GW (G₀W₀@r2SCAN) predicts that InAsS3 (Cmc2_1) has a computed direct band gap of 2.19 eV, a quasi-particle pole strength at the valence band top of 0.76, a CBM quasiparticle weight Z of 0.78, a computed band gap with SOC of 1.56 eV and a computed lowest direct energy gap with spin–orbit effects of 2.18 eV.